{"formula": "AgCuGeS3", "sg": "P1", "xc": "DFT-r2SCAN", "energy of mixing ΔE_mix (reference states: Cu2GeS3 and Ag2GeS3, both in space group Imm2) [meV per atom]": 0.177}
{"formula": "AgCu3Ge2S6", "sg": "P1", "xc": "BEEF-vdW", "remark": "doubtful: it includes the strain energy of another functional's geometry", "energy of mixing ΔE_mix (reference states: Cu2GeS3 and Ag2GeS3, both in space group Imm2) [meV per atom]": 7.600}